Calculated properties

Formula & System & observed & Method & Computed band gap [eV] \\
\hline
Cu3Au-type Cu3Pt & +1% strain applied along the [110] axis & unstrained Cu3Pt (ordered L1_2, Pm-3m): band gap = 0 eV (metallic, no gap) & hybrid DFT (HSE06) & 0.00 \\